Bi3SbSe3Te3 in #6
functional: PBE+D3(BJ)
theoretical VBM–CBM gap: 0.0 eV

α-cristobalite SiO2 in P43212
functional: HSE06@PBE
theoretical VBM–CBM gap: 7.5 eV
expt.: SiO2 (amorphous, fused silica): band gap = 9.0 eV (298 K)